Calculated properties

We ran r2SCAN on Pd migration by the interstitial mechanism in TiSi2 (Cmcm) (axes a < c < b) and found that its local magnetic moment on Pd in the transition state is 0 μB, its defect relaxation volume in the saddle-point configuration is 26.1 Å^3, its shortest Pd-Si interatomic distance at the saddle point is 2.29 angstrom and its shortest Pd-Ti interatomic distance at the saddle point is 2.67 angstrom.